First-principles data

According to r2SCAN ΔSCF on r2SCAN+rVV10 geometries, a C atom (in C5H7O2; bonded to O and 2 C; one of 2 alike) of reacted acetylacetone (enol) (split into C5H7O2 (on Hf) and H (on O)) on bare monoclinic HfO2(-111) (coverage 0.76 per nm²) (remark: not checked against measurements; other products may be lower; less sure, as electrons probably drifted into a level that the hole pulls down) has a ΔEb(C 1s) relative to the C site in an isolated Hacac molecule bonded to O and 2 C (non-H neighbors at 1.31, 1.38 and 1.49 Å) of -0.54 eV and a final-state (screening) part of the C 1s shift (relative to C bonded to O and 2 C in gaseous Hacac, 1.31, 1.38 and 1.49 Å from its heavy neighbours) of -1.31 eV.